DFT results

We ran MACE-MPA-0 (machine-learned potential) on NbO₄Y in P2/c and found that its wavenumber of the lowest-lying optical phonon at the Brillouin zone centre (negative if imaginary) is 128.4 cm^-1.

We ran PET-MAD-S 1.6 (machine-learned potential) on Ge₂IrPt in Pmc2₁ and found that its wavenumber of the lowest-lying optical phonon at the Brillouin zone centre (negative if imaginary) is 49.49 cm^-1.

When Al₂NiRu in P4/mmm is calculated with PET-OMat-S (machine-learned potential), the wavenumber of the lowest-lying optical phonon at the Brillouin zone centre (negative if imaginary) is 160.7 cm^-1.

We ran GGA-PBEsol on CrO₄Pb in Cmmm and found that its wavenumber of the lowest-lying optical phonon at the Brillouin zone centre (negative if imaginary) is 79.04 cm^-1.